First-principles data

At the DFT (r2SCAN) level, the (010) surface of Y2MgHfO6 in P21/c (ending in half a plane of O over half a plane of O and YO) shows an occupied surface-state level above the bulk VBM of 0.82 eV, a depth of empty surface states below the conduction band minimum of 0.99 eV and a scalar surface stress ½ Tr f (positive if tensile) of 0.1 N/m.